Relaxed structures from a DFT study of RhSi (P213); B20 structure, in tension along [111]

They can include metastable forms, forms that only their symmetry keeps from distorting, and reference structures, such as a clean host or a free molecule. Many lattices were held, and may come from another functional.

The crystal (RhSi), relaxed in r2SCAN with its tensile strain held at 1% and its other strains free:
{"group": "R3", "cell": {"a": 6.601, "c": 8.191}, "sites": [["Rh", "3a", 0, 0, 0.8473], ["Rh", "9b", 0.1017, 0.7033, 0.0511], ["Si", "3a", 0, 0, 0.158], ["Si", "9b", 0.0441, 0.2715, 0.6138]]}

The crystal (RhSi), relaxed in r2SCAN with its tensile strain held at 2.5% and its other strains free:
{"group": "R3", "cell": {"a": 6.571, "c": 8.313}, "sites": [["Rh", "3a", 0, 0, 0.8472], ["Rh", "9b", 0.1015, 0.7029, 0.0514], ["Si", "3a", 0, 0, 0.1581], ["Si", "9b", 0.0442, 0.271, 0.6135]]}

The crystal (RhSi), relaxed in r2SCAN with its tensile strain held at 5% and its other strains free:
{"group": "R3", "cell": {"a": 6.524, "c": 8.516}, "sites": [["Rh", "3a", 0, 0, 0.8471], ["Rh", "9b", 0.1012, 0.7024, 0.0517], ["Si", "3a", 0, 0, 0.1586], ["Si", "9b", 0.0446, 0.2704, 0.613]]}

The crystal (RhSi), relaxed in r2SCAN with its tensile strain held at 7.5% and its other strains free:
{"group": "R3", "cell": {"a": 6.476, "c": 8.718}, "sites": [["Rh", "3a", 0, 0, 0.8483], ["Rh", "9b", 0.1007, 0.7015, 0.0518], ["Si", "3a", 0, 0, 0.1597], ["Si", "9b", 0.0448, 0.2699, 0.6122]]}

The crystal (RhSi), relaxed in r2SCAN with its tensile strain held at 10% and its other strains free:
{"group": "R3", "cell": {"a": 6.433, "c": 8.921}, "sites": [["Rh", "3a", 0, 0, 0.852], ["Rh", "9b", 0.0988, 0.6988, 0.0515], ["Si", "3a", 0, 0, 0.1607], ["Si", "9b", 0.0448, 0.2697, 0.6109]]}

The crystal (RhSi), relaxed in r2SCAN with its tensile strain held at 12.5% and its other strains free:
{"group": "R3", "cell": {"a": 6.393, "c": 9.124}, "sites": [["Rh", "3a", 0, 0, 0.8593], ["Rh", "9b", 0.0954, 0.6935, 0.0508], ["Si", "3a", 0, 0, 0.1614], ["Si", "9b", 0.0447, 0.2695, 0.609]]}

The crystal (RhSi), relaxed in r2SCAN with its tensile strain held at 15% and its other strains free:
{"group": "R3", "cell": {"a": 6.362, "c": 9.327}, "sites": [["Rh", "3a", 0, 0, 0.8706], ["Rh", "9b", 0.09, 0.6848, 0.0501], ["Si", "3a", 0, 0, 0.1624], ["Si", "9b", 0.0436, 0.2684, 0.6055]]}

The crystal (RhSi), relaxed in r2SCAN with its tensile strain held at 17.5% and its other strains free:
{"group": "R3", "cell": {"a": 6.324, "c": 9.529}, "sites": [["Rh", "3a", 0, 0, 0.876], ["Rh", "9b", 0.0871, 0.681, 0.0503], ["Si", "3a", 0, 0, 0.1644], ["Si", "9b", 0.0424, 0.2668, 0.6029]]}

The crystal (RhSi), relaxed in r2SCAN with its tensile strain held at 25% and its other strains free:
{"group": "R3", "cell": {"a": 6.166, "c": 10.138}, "sites": [["Rh", "3a", 0, 0, 0.8747], ["Rh", "9b", 0.0852, 0.6873, 0.0522], ["Si", "3a", 0, 0, 0.1742], ["Si", "9b", 0.0363, 0.2614, 0.5981]]}

The crystal (RhSi), relaxed in r2SCAN with its tensile strain held at 20% and its other strains free:
{"group": "R3", "cell": {"a": 6.272, "c": 9.732}, "sites": [["Rh", "3a", 0, 0, 0.8768], ["Rh", "9b", 0.0862, 0.6822, 0.0514], ["Si", "3a", 0, 0, 0.1661], ["Si", "9b", 0.0402, 0.265, 0.601]]}

The crystal (RhSi), relaxed in r2SCAN with its tensile strain held at 22.5% and its other strains free:
{"group": "R3", "cell": {"a": 6.221, "c": 9.935}, "sites": [["Rh", "3a", 0, 0, 0.8766], ["Rh", "9b", 0.0854, 0.6839, 0.052], ["Si", "3a", 0, 0, 0.1697], ["Si", "9b", 0.0381, 0.2632, 0.5993]]}

The crystal (RhSi), relaxed in PBEsol with its tensile strain held at 1% and its other strains free:
{"group": "R3", "cell": {"a": 6.589, "c": 8.177}, "sites": [["Rh", "3a", 0, 0, 0.8473], ["Rh", "9b", 0.1016, 0.7032, 0.0511], ["Si", "3a", 0, 0, 0.1578], ["Si", "9b", 0.0439, 0.2716, 0.6139]]}

The crystal (RhSi), relaxed in PBEsol with its tensile strain held at 2.5% and its other strains free:
{"group": "R3", "cell": {"a": 6.559, "c": 8.298}, "sites": [["Rh", "3a", 0, 0, 0.8472], ["Rh", "9b", 0.1015, 0.7027, 0.0514], ["Si", "3a", 0, 0, 0.1579], ["Si", "9b", 0.044, 0.2712, 0.6136]]}

The crystal (RhSi), relaxed in PBEsol with its tensile strain held at 5% and its other strains free:
{"group": "R3", "cell": {"a": 6.511, "c": 8.501}, "sites": [["Rh", "3a", 0, 0, 0.8471], ["Rh", "9b", 0.1012, 0.7021, 0.0517], ["Si", "3a", 0, 0, 0.1585], ["Si", "9b", 0.0444, 0.2709, 0.613]]}

The crystal (RhSi), relaxed in PBEsol with its tensile strain held at 7.5% and its other strains free:
{"group": "R3", "cell": {"a": 6.464, "c": 8.703}, "sites": [["Rh", "3a", 0, 0, 0.8473], ["Rh", "9b", 0.1009, 0.7015, 0.052], ["Si", "3a", 0, 0, 0.1596], ["Si", "9b", 0.0448, 0.2709, 0.6124]]}

The crystal (RhSi), relaxed in PBEsol with its tensile strain held at 10% and its other strains free:
{"group": "R3", "cell": {"a": 6.418, "c": 8.905}, "sites": [["Rh", "3a", 0, 0, 0.8507], ["Rh", "9b", 0.0993, 0.6992, 0.0517], ["Si", "3a", 0, 0, 0.1605], ["Si", "9b", 0.0446, 0.2705, 0.6112]]}

The crystal (RhSi), relaxed in PBEsol with its tensile strain held at 12.5% and its other strains free:
{"group": "R3", "cell": {"a": 6.377, "c": 9.108}, "sites": [["Rh", "3a", 0, 0, 0.8562], ["Rh", "9b", 0.0967, 0.6955, 0.0512], ["Si", "3a", 0, 0, 0.1611], ["Si", "9b", 0.0445, 0.2705, 0.6097]]}

The crystal (RhSi), relaxed in PBEsol with its tensile strain held at 15% and its other strains free:
{"group": "R3", "cell": {"a": 6.339, "c": 9.31}, "sites": [["Rh", "3a", 0, 0, 0.8639], ["Rh", "9b", 0.0929, 0.69, 0.0509], ["Si", "3a", 0, 0, 0.1621], ["Si", "9b", 0.0436, 0.2697, 0.6071]]}

The crystal (RhSi), relaxed in PBEsol with its tensile strain held at 17.5% and its other strains free:
{"group": "R3", "cell": {"a": 6.297, "c": 9.512}, "sites": [["Rh", "3a", 0, 0, 0.8693], ["Rh", "9b", 0.0902, 0.6865, 0.0511], ["Si", "3a", 0, 0, 0.1637], ["Si", "9b", 0.0423, 0.2683, 0.6046]]}

The crystal (RhSi), relaxed in PBEsol with its tensile strain held at 20% and its other strains free:
{"group": "R3", "cell": {"a": 6.249, "c": 9.715}, "sites": [["Rh", "3a", 0, 0, 0.872], ["Rh", "9b", 0.0885, 0.686, 0.0517], ["Si", "3a", 0, 0, 0.1653], ["Si", "9b", 0.0403, 0.2665, 0.6026]]}

The crystal (RhSi), relaxed in PBEsol with its tensile strain held at 27.5% and its other strains free:
{"group": "R3", "cell": {"a": 6.1, "c": 10.322}, "sites": [["Rh", "3a", 0, 0, 0.8711], ["Rh", "9b", 0.0858, 0.6912, 0.0525], ["Si", "3a", 0, 0, 0.1757], ["Si", "9b", 0.0351, 0.2609, 0.5986]]}

The crystal (RhSi), relaxed in PBEsol with its tensile strain held at 30% and its other strains free:
{"group": "R3", "cell": {"a": 6.045, "c": 10.524}, "sites": [["Rh", "3a", 0, 0, 0.8676], ["Rh", "9b", 0.0859, 0.6966, 0.0521], ["Si", "3a", 0, 0, 0.1823], ["Si", "9b", 0.0339, 0.2593, 0.598]]}

The crystal (RhSi), relaxed in PBEsol with its tensile strain held at 25% and its other strains free:
{"group": "R3", "cell": {"a": 6.153, "c": 10.12}, "sites": [["Rh", "3a", 0, 0, 0.8727], ["Rh", "9b", 0.0862, 0.6879, 0.0524], ["Si", "3a", 0, 0, 0.1712], ["Si", "9b", 0.0369, 0.2629, 0.5997]]}

The crystal (RhSi), relaxed in PBEsol with its tensile strain held at 22.5% and its other strains free:
{"group": "R3", "cell": {"a": 6.202, "c": 9.917}, "sites": [["Rh", "3a", 0, 0, 0.8729], ["Rh", "9b", 0.0872, 0.6864, 0.0521], ["Si", "3a", 0, 0, 0.1678], ["Si", "9b", 0.0385, 0.2648, 0.601]]}

The crystal (RhSi), relaxed in RPBE with its tensile strain held at 1% and its other strains free:
{"group": "R3", "cell": {"a": 6.682, "c": 8.291}, "sites": [["Rh", "3a", 0, 0, 0.8479], ["Rh", "9b", 0.1011, 0.7023, 0.0509], ["Si", "3a", 0, 0, 0.1582], ["Si", "9b", 0.0443, 0.2718, 0.6138]]}

The crystal (RhSi), relaxed in RPBE with its tensile strain held at 2.5% and its other strains free:
{"group": "R3", "cell": {"a": 6.651, "c": 8.414}, "sites": [["Rh", "3a", 0, 0, 0.848], ["Rh", "9b", 0.1008, 0.7018, 0.0511], ["Si", "3a", 0, 0, 0.1583], ["Si", "9b", 0.0444, 0.2714, 0.6135]]}

The crystal (RhSi), relaxed in RPBE with its tensile strain held at 5% and its other strains free:
{"group": "R3", "cell": {"a": 6.603, "c": 8.619}, "sites": [["Rh", "3a", 0, 0, 0.8481], ["Rh", "9b", 0.1003, 0.701, 0.0514], ["Si", "3a", 0, 0, 0.1589], ["Si", "9b", 0.0449, 0.2711, 0.6129]]}

The crystal (RhSi), relaxed in RPBE with its tensile strain held at 7.5% and its other strains free:
{"group": "R3", "cell": {"a": 6.556, "c": 8.824}, "sites": [["Rh", "3a", 0, 0, 0.8502], ["Rh", "9b", 0.0991, 0.6992, 0.0513], ["Si", "3a", 0, 0, 0.1598], ["Si", "9b", 0.0449, 0.2707, 0.612]]}

The crystal (RhSi), relaxed in RPBE with its tensile strain held at 10% and its other strains free:
{"group": "R3", "cell": {"a": 6.515, "c": 9.03}, "sites": [["Rh", "3a", 0, 0, 0.8563], ["Rh", "9b", 0.0962, 0.6945, 0.0506], ["Si", "3a", 0, 0, 0.1606], ["Si", "9b", 0.0449, 0.2708, 0.6104]]}

The crystal (RhSi), relaxed in RPBE with its tensile strain held at 12.5% and its other strains free:
{"group": "R3", "cell": {"a": 6.496, "c": 9.235}, "sites": [["Rh", "3a", 0, 0, 0.8717], ["Rh", "9b", 0.0889, 0.6816, 0.0489], ["Si", "3a", 0, 0, 0.1611], ["Si", "9b", 0.0449, 0.2702, 0.6068]]}

The crystal (RhSi), relaxed in RPBE with its tensile strain held at 15% and its other strains free:
{"group": "R3", "cell": {"a": 6.458, "c": 9.44}, "sites": [["Rh", "3a", 0, 0, 0.8764], ["Rh", "9b", 0.0864, 0.6779, 0.0489], ["Si", "3a", 0, 0, 0.1627], ["Si", "9b", 0.0445, 0.2691, 0.6047]]}

The crystal (RhSi), relaxed in RPBE with its tensile strain held at 13.75% and its other strains free:
{"group": "R3", "cell": {"a": 6.481, "c": 9.337}, "sites": [["Rh", "3a", 0, 0, 0.8754], ["Rh", "9b", 0.0871, 0.6786, 0.0487], ["Si", "3a", 0, 0, 0.1622], ["Si", "9b", 0.0449, 0.2696, 0.6055]]}

The crystal (RhSi), relaxed in RPBE with its tensile strain held at 17.5% and its other strains free:
{"group": "R3", "cell": {"a": 6.405, "c": 9.645}, "sites": [["Rh", "3a", 0, 0, 0.8768], ["Rh", "9b", 0.0858, 0.6794, 0.0502], ["Si", "3a", 0, 0, 0.1637], ["Si", "9b", 0.0426, 0.2676, 0.603]]}

The crystal (RhSi), relaxed in RPBE with its tensile strain held at 20% and its other strains free:
{"group": "R3", "cell": {"a": 6.353, "c": 9.851}, "sites": [["Rh", "3a", 0, 0, 0.8768], ["Rh", "9b", 0.0853, 0.681, 0.0513], ["Si", "3a", 0, 0, 0.1651], ["Si", "9b", 0.0406, 0.266, 0.6014]]}

The crystal (RhSi), relaxed in RPBE with its tensile strain held at 25% and its other strains free:
{"group": "R3", "cell": {"a": 6.25, "c": 10.261}, "sites": [["Rh", "3a", 0, 0, 0.8755], ["Rh", "9b", 0.0839, 0.685, 0.0523], ["Si", "3a", 0, 0, 0.1712], ["Si", "9b", 0.0365, 0.2624, 0.5988]]}

The crystal (RhSi), relaxed in RPBE with its tensile strain held at 27.5% and its other strains free:
{"group": "R3", "cell": {"a": 6.195, "c": 10.466}, "sites": [["Rh", "3a", 0, 0, 0.8733], ["Rh", "9b", 0.0838, 0.689, 0.0521], ["Si", "3a", 0, 0, 0.1772], ["Si", "9b", 0.035, 0.2605, 0.5977]]}

The crystal (RhSi), relaxed in RPBE with its tensile strain held at 22.5% and its other strains free:
{"group": "R3", "cell": {"a": 6.302, "c": 10.056}, "sites": [["Rh", "3a", 0, 0, 0.8767], ["Rh", "9b", 0.0844, 0.6824, 0.0518], ["Si", "3a", 0, 0, 0.1681], ["Si", "9b", 0.0387, 0.2642, 0.5999]]}
